DFT results

compound & space group & system & functional & remark & result \\
\hline
InBNSb & R3m & - & DFT (PBEsol) & doubtful & Drude plasma energy (in the basal plane) 2.535 eV; Drude plasma energy (along c) 1.770 eV; resistivity times mean free path, ρλ (along c) 87.51 10⁻¹⁶ Ω m² \\
ZrVGe2 & P4/mmm & - & DFT (PBEsol) & - & Drude plasma energy (in the basal plane) 2.997 eV; Drude plasma energy (along c) 3.376 eV; resistivity times mean free path, ρλ (mean over directions) 15.61 10⁻¹⁶ Ω m²; resistivity times mean free path, ρλ (in the basal plane) 16.97 10⁻¹⁶ Ω m²; resistivity times mean free path, ρλ (along c) 13.46 10⁻¹⁶ Ω m²; Poisson's ratio (Hill average) 0.368 \\
CaAl2Si2 & P-3m1 & cell parameters taken from SrAl2Si2 & DFT (PBEsol) & doubtful & Drude plasma energy (in the basal plane) 1.981 eV \\
NaTl-type LiAl & - & [111] axis strained uniaxially by +3% & DFT (PBEsol) & doubtful & Drude plasma energy (in the basal plane) 2.927 eV \\
IrPtAg2 & P4/mmm & - & DFT (PBEsol) & - & Drude plasma energy (in the basal plane) 7.409 eV; Drude plasma energy (along c) 4.109 eV; resistivity times mean free path, ρλ (mean over directions) 6.357 10⁻¹⁶ Ω m²; resistivity times mean free path, ρλ (in the basal plane) 4.920 10⁻¹⁶ Ω m²; resistivity times mean free path, ρλ (along c) 15.29 10⁻¹⁶ Ω m²; Poisson's ratio (Hill average) 0.386 \\